(100) tetragonal KLiCrO4 surface in I-4, 11.0 Å thick layer
functional: HSE12s
computed smallest direct gap: 4.393 eV

trigonal Co6Al5CdSi3 in P31m, middle one of the dopant pairs
functional: GGA-PBEsol
DOS within ~0.4 eV of EF: 0.623 states/eV per atom

tetragonal Ag2TlAlS4 in I-4, Zn_Ag (site 1 of 2), 1/8 substitution
functional: DD-RSH-CAM
computed max. energy gap near EF: 1.337 eV
computed HOMO-LUMO energy gap ΔEHL: 0.000 eV

monoclinic KNbO3 in Pm, As_Nb, 1/6 substitution
functional: LDA
remark: doubtful: it includes the strain energy of another functional's geometry
substitution energy: 5.6 eV

chalcopyrite AgAlS2 in I-42d, neutral Ag vacancy, 40-atom cell, from the pure elements
functional: SevenNet-0+D3(BJ) (machine-learned potential)
ΔEf: 0.5 eV

ZrFe3B2 in P6/mmm
functional: r²SCAN
DOS within ~0.4 eV of EF: 0.671 states/eV per atom
spin polarization near the Fermi level: -29.80 %
maximum local spin moment: 1.729 μ_B

rhombohedral Be3Nb in R-3m, W_Nb (16-fold site), 1/12 substitution
functional: SevenNet-0 (machine-learned potential)
substitution energy: -0.5 eV

Hg3Zn4Te7 in P1, Cd substituting for Hg (site 1 of 3), 1 in 6
functional: r²SCAN
lattice parameter along the a axis: 4.448 angstrom
lattice constant b: 10.00 angstrom
c: 10.91 angstrom
average bond length at the dopant site (4 nearest neighbors): 2.817 angstrom
change in cell volume per atom: -0.018 %

tetragonal Ru2Rh3CoAl6 in I4/mmm, neutral Ru_Rh (site 2 of 2), relative to the pure elements, supercell of 24 atoms
functional: vdW-DF-cx
remark: doubtful: it includes the strain energy of another functional's geometry
ΔEf: 0.9 eV

(10-10) rhombohedral SrNiSi2 surface in R-3m, 6.7 Å thick layer
functional: MACE-MPA-0 (machine-learned potential)
specific surface energy: 1.1 J m⁻²

(101) tetragonal Ti4RuPd surface in P4/mmm, 8.7 Å thick layer
functional: MVS
DOS within ~0.2 eV of EF: 0.875 states/eV per atom

orthorhombic ordered Mg0.25Cd0.75S0.75Se0.25 in Pmmm
functional: GGA-PBEsol
formation energy: -0.7 eV per atom

(110) tetragonal GaSn2Sb surface in I-42d, 6.7 Å thick layer
functional: MACE-MPA-0 (machine-learned potential)
specific surface energy: 0.4 J m⁻²

(100) tetragonal Ba2Fe2OSe2F2 surface in I4/mmm, 8.2 Å thick layer
functional: HISS
computed energy band gap: 0.0 eV

Zr2NbAg, (110) film, about 7 Å thick, with Cd for the outermost Ag
functional: LDA
DOS within ~0.2 eV of EF: 1.239 states/eV per atom

(11-20) hexagonal NiCu3 surface in P-6m2, 7.5 Å thick layer
functional: r²SCAN
work function Φ: 4.4 eV

Fe8Al in I4/mmm, neutral O interstitial, 27-atom cell
functional: LDA
DOS within ~0.4 eV of EF: 0.972 states/eV per atom
spin polarization near the Fermi level: 3.71 %
total spin moment per cell: 52.17 μ_B
maximum local spin moment: 2.374 μ_B

(100) tetragonal SrCuZnGe2 surface in P4/nmm, 6.4 Å thick layer
functional: HSE06
remark: doubtful
DOS within ~0.2 eV of EF: 0.356 states/eV per atom

tetragonal SrY2F8 in P4/mmm, O_F, 1/24 substitution
functional: SevenNet-l3i5+D3(BJ) (machine-learned potential)
substitution energy: 4.1 eV

hexagonal CsSnBi in P6_3mc
functional: r²SCAN
formation energy: -0.4 eV per atom

cubic KBaSb in F-43m
functional: GGA-PBEsol
arithmetic mean of the Voigt and Reuss shear moduli: 9.79 GPa
Young's modulus (Voigt–Reuss–Hill average): 25.39 GPa
C11: 36.75 GPa
C12: 12.84 GPa
C44: 8.56 GPa

Ca2AuO2Br in R-3m, (11-20) surface, 5.7 Å film
functional: GGA-PBEsol
conduction band minimum below the vacuum level: 2.0 eV

tetragonal Mg2LaZn4 in I4/mmm, neutral La_i, 28-atom simulation cell
functional: HISS
DOS within ~0.4 eV of EF: 0.366 states/eV per atom

BaSr2TaN3 in Amm2
functional: SG4
remark: doubtful: it includes the strain energy of another functional's geometry
enthalpy of mixing ΔH_mix from the Cmcm end members Sr3TaN3 and Ba3TaN3: 18.58 meV/atom

monoclinic ordered In0.125Ga0.875As0.375Sb0.625 in Pm, neutral V_Sb (site 2 of 5), relative to the pure elements, supercell of 32 atoms
functional: r²SCAN
ΔEf: 2.3 eV

(110) monoclinic Y8Zn2In surface in C2/m, 4.8 Å thick layer
functional: HSE06
DOS within ~0.2 eV of EF: 0.977 states/eV per atom

cubic Mn8LiCo15Si8 in F-43m
functional: GGA-PBEsol
DOS within ~0.4 eV of EF: 0.374 states/eV per atom
spin polarization near the Fermi level: 70.05 %
maximum local spin moment: 2.942 μ_B

monoclinic ordered CaAgAl1.5Ga1.5 in C2
functional: LDA
remark: doubtful: it includes the strain energy of another functional's geometry
formation energy: -0.4 eV per atom

cubic Ti6Ru7Al16 in Fm-3m, neutral V_Ru (site 1 of 2), 29-atom simulation cell
functional: r²SCAN
average outward relaxation of the first-neighbor shell around the defect: -0.012 angstrom
maximum host-atom displacement: 0.367 angstrom

monoclinic Na3AgAu2C6 in C2/m
functional: PET-OMat-S (machine-learned potential)
aggregate shear-wave velocity VS: 2.158 km s⁻¹
elastic Debye temperature θD: 268.9 K

Zr2S in Cmcm
functional: OFR2
remark: doubtful: the average over energy may be far from the value at the Fermi level itself, and can even change the other way
DOS within ~0.4 eV of EF: 0.532 states/eV per atom

monoclinic La3Cu4Zn7 in C2/m, neutral La_Cu (9-fold site), relative to the pure elements, supercell of 28 atoms
functional: GGA-PBEsol
remark: doubtful: it relaxed to a cell whose proportions differ from the given one's by over 8%
ΔEf: 1.1 eV